We ran r2SCAN on rhombohedral Ag1 B4 Ga3 O12 (R32, rhombohedral) and found that its states at the Fermi level is 0.11 per eV per atom.